First-principles data

formula; symmetry; functional; bulk modulus [GPa]
N3Sc2Y; P-3m1, No. 164; MACE-MPA-0 (machine-learned potential); 187
CdCsF2I; Pmmm, No. 47; PET-MAD-S 1.6 (machine-learned potential); 36